Simulation summary

crystal & symmetry & case & theory & computed bandgap energy [eV] \\
\hline
monoclinic TiV₃O₈ & P2/m & +1% (001) biaxial strain & DFT-PBEsol & 0.0 \\